Computed values

Formula  Method  Remark  Permeation barrier across the sheet, referenced to the landing site [eV]
isolated Zr atom on a suspended pristine InSe monolayer  RPBE on r2SCAN+rVV10 geometries  not checked against measurements; may not be converged; a trap on the path costs more to leave; the highest hop lies on one face, not in the crossing; this method shows no barrier at that structure  -0.11